Computed values

HSE06 run on tetragonal Ag2ZnSnS4 (AZTS) [#121], substitutional Ti impurity at the Sn site (Ti(Sn)), 1 in 4 finished: computed largest energy gap near the Fermi level = 1.733 eV, computed ε(lowest unoccupied) − ε(highest occupied) = 1.733 eV
HSE06 run on orthorhombic intermetallic Ca2Ag4Al5 [#69], neutral Ca vacancy defect (v(Ca)), 33-atom cell, from the pure elements (remark: doubtful: it includes the strain energy of another functional's geometry) finished: formation energy = 2.71 eV